DFT results

C18H12N4 (P-1), at 1 GPa / r²SCAN+D3(BJ) (remark: doubtful) / reciprocal of the direction-averaged inverse hole effective mass: 0.624 mₑ
PtN$_{2}$ (Pa-3), -0.8% biaxial strain in the (001) plane / PET-MAD-S 1.6 (machine-learned potential) / strain energy E$_{s}$: 2.949 meV per atom / average of the two in-plane principal stresses (tension taken as positive): -6.383 GPa
TaMoC$_{2}$ (P-6m2) / HSEsol / K$_{0}$: 363 GPa
Bi$_{2}$TeO$_{6}$ (Cmce), -1% biaxial strain in the (100) plane / MACE-MPA-0+D3(BJ) (machine-learned potential) / average volume per atom: 13.6 Å³/atom
Pd$_{2}$NiSn (P4/mmm) / GGA-PBEsol (remark: doubtful: the average over energy may be far from the value at the Fermi level itself, and can even change the other way) / density of states within about 0.2 eV of the Fermi energy: 0.468 states/eV per atom
C$_{7}$BrF$_{4}$N (Pna2$_{1}$), at 3 GPa / r²SCAN+D3(BJ) / effective mass of electrons: 2.80 mₑ
stannite Cu$_{2}$CdGeSe$_{4}$ (I-42m), -4.5% biaxial strain in the (100) plane / PBEsol+D3(BJ) / average volume per atom: 21.6 Å³/atom
Ni$_{5}$Al$_{3}$ (P3m1) / GGA-PBEsol / single-crystal elastic constant C13: 101.8 GPa / single-crystal elastic constant C33: 318.8 GPa / single-crystal elastic constant C44: 53.28 GPa / maximum spin magnetic moment on a single atom: 0.635 μB / Poisson's ratio from the Hill-averaged bulk and shear moduli: 0.339 / longitudinal sound speed in the polycrystalline material: 5.997 km/s
wurtzite SiGe (P6$_{3}$mc) / r²SCAN / Debye temperature from elastic constants: 478.1 K
Rb2PdPtO4 (C2, no. 5), C2 order / WC (remark: doubtful: it includes the strain energy of another functional's geometry) / formation energy per atom: -1.00 eV per atom
SiGe3 (P3m1) / DFT-LDA / computed minimum direct energy gap: 0.253 eV
GeSb (R3m) / r²SCAN / computed E$_{g}$: 0.00 eV